First-principles data

Formula & Symmetry & System & Theory & Remark & Result \\
\hline
6R-TaS2 & - & - & vdW-DF-C09 & - & density of states within about 0.4 eV of the Fermi level 0.529 states/eV per atom \\
Ca4FeMnNiC5 & #8 & - & hybrid DFT (HSE06) & - & density of states within about 0.4 eV of the Fermi level 0.228 states/eV per atom; spin polarisation near the Fermi level -52.22 %; largest spin moment on one atom 3.484 μB \\
RhPdGa & I4mm & - & WC & - & density of states within about 0.4 eV of the Fermi level 0.682 states/eV per atom \\
AgCu8In3 & P3m1 & - & DFT-PBEsol & - & density of states within about 0.4 eV of the Fermi level 0.312 states/eV per atom \\
Ni3Sn7 & #229 & point defect V_Sn^{×} (7-fold site), 40-atom simulation cell & DFT (r2SCAN) & doubtful & density of states within about 0.4 eV of the Fermi level 0.532 states/eV per atom \\
Y5CS5 & P-1 & neutral Y vacancy (site 3 of 3), 33-atom cell & hybrid DFT (HSE06) & - & density of states within about 0.4 eV of the Fermi level 0.004 states/eV per atom \\
CaNi4O8 & #166 & point defect Si_Ni (site 2 of 2), 1/8 substitution & hybrid DFT (HSE06) & - & density of states within about 0.4 eV of the Fermi level 0.002 states/eV per atom; net spin moment of the cell 4 μB; largest spin moment on one atom 1.729 μB \\
HfZrCGe & #187 & point defect Nb_Zr, 1/8 substitution & GAM & - & density of states within about 0.4 eV of the Fermi level 0.319 states/eV per atom \\
Sc2AsO & R-3m & - & DFT (r2SCAN) & - & density of states within about 0.4 eV of the Fermi level 0.372 states/eV per atom \\
Zr2MoGe2 & #127 & point defect Hf_Zr, 1/12 substitution & DFT-PBEsol & - & density of states within about 0.4 eV of the Fermi level 0.382 states/eV per atom \\
Mg2NiCu3 & #166 & - & rSCAN & - & density of states within about 0.4 eV of the Fermi level 0.379 states/eV per atom \\
TaTi4Nb4 & #42 & - & r2SCAN+D3(BJ) & - & density of states within about 0.4 eV of the Fermi level 1.472 states/eV per atom; energy of mixing from Ta5Nb4 and Ti5Nb4 in the Fmmm structure 12.98 meV/atom \\